## TiCdLiNaO4 in I-4
MS-PBEl results
remark: doubtful: the cell and its end members may not have kept one structure
alloy formation enthalpy from the I-4 parent compounds Na2CdTiO4 and Li2CdTiO4: -2.001 meV per atom